Calculated properties

| formula | space group | theory | remark | magnetic moment [μB/atom] |
|---|---|---|---|---|
| cubic Ni3RhSi8 | Pm-3m, No. 221 | DFT-r2SCAN | - | 0.0 |
| orthorhombic KSbClF3 | Pbca, No. 61 | DFT-r2SCAN | - | 0.0 |
| rhombohedral TlSc4Se3 | R-3m, No. 166 | DFT-r2SCAN | - | 0.0 |
| beta-dirubidium carbonate | - | DFT-r2SCAN | - | 0.0 |
| triclinic BaLaZnRuO6 | P1, No. 1 | DFT-r2SCAN | - | 0.0 |
| tetragonal SmBi3O4Cl4 | P4mm, No. 99 | DFT-HSE06 | 4f moments left out | 0.0 |
| cubic Na23Ba6Ag | Fm-3m, No. 225 | DFT-r2SCAN | - | 0.0 |
| trigonal LiGdCu2Sb2 | P3m1, No. 156 | DFT-r2SCAN | the magnetic order is undecided | 0.0 |